When CsSc15In12Hf3Se36 (P2/m, #10) (ISPIN = 1) is calculated with r²SCAN+rVV10, the calculated VBM–CBM gap is 0.64 eV.

We ran r²SCAN on CaLaSiPS6 (R3) and found that its total magnetic moment per atom is 0.00 μB/atom.

We ran r²SCAN on Sc4Pt5 (P4/m, #83) and found that its density is 11.71 g/cm3, its atomization energy per atom is 6.07 eV/atom and its DOS at EF is 0.494 per eV per atom.

When HfAuGa (P-6m2, #187) is calculated with r²SCAN, the bulk modulus B0 is 146 GPa.

When LuFeB2 (Pnma) is calculated with r²SCAN, the mean atomic volume is 11.1 Å³/atom.

Measurements on Zr3N4 (phase not stated) find a density of 5.9 g/cm³. We ran r²SCAN on Zr3N4 (zirconium(IV) nitride) (C2/m, #12) and found that its density is 5.75 g/cm3, its decomposition energy ΔEd (compound minus competing phases) is 13 meV atom⁻¹ and its atomization energy per atom is 6.97 eV/atom.

We ran r²SCAN on Sc7TiAs8(100) (Fm-3m, #225) (remark: on the ScAs side of (100), next to As and Sc) and found that its activation barrier Ea for H2(ads) dissociation calculated with the r2SCAN functional is 1.93 eV, its r2SCAN TS energy for H2 dissociation relative to the gas-phase molecule and clean surface is 1.77 eV and its dissociative chemisorption energy of H2 with fragments on neighbouring sites at the r²SCAN level is 1.75 eV.

When Sc8RuPd5CuAu (P4/nmm, #129) is calculated with r²SCAN, the mean atomic volume is 17.8 Å³/atom.

When CsBa3(CN2)(N3)F4 (P-42m, #111) is calculated with HSE06, the calculated VBM–CBM gap is 4.10 eV.

We ran HSE06 on Cu4Si4As4SeS3 (Cm, #8) and found that its calculated VBM–CBM gap is 1.23 eV.

We ran r²SCAN on Ni2Cu2Zn3Ge(111) (Pn-3m, #224) (ISPIN = 1) and found that its specific surface energy is 1.40 J/m².

When Ce2ZrO6 (P-3m1, #164) is calculated with r²SCAN, the density is 6.85 g/cm3, the decomposition energy ΔEd (compound minus competing phases) is 46 meV atom⁻¹ and the atomization energy per atom is 7.09 eV/atom.